First-principles data

[PBEsol] Ca2MgO3 (#71), (0 1 0) face, 11.6 Å film: calculated electronic band gap = 3.15 eV
[HSEsol] ordered Zr0.2Ti0.8Fe (#123): calculated electronic band gap = 0.00 eV
[HISS] Sc2Ag3Ga2 (#65), (1 1 0) face, 12.0 Å film: calculated electronic band gap = 0.00 eV
[LDA] Y2CI2 (#166), free-standing 2D crystal, 2 layers: calculated electronic band gap = 0.39 eV